crystal  space group  system  functional  N(E) within ~0.2 eV of EF [states/eV per atom]  average vF [10⁵ m/s]  strain energy Es [meV per atom]  uniaxial stress (tension positive) [GPa]
LaGa2  P6/mmm, hexagonal  -2% uniaxial strain along [1-100]  DFT (LDA)  0.620  4.259  4.497  -3.090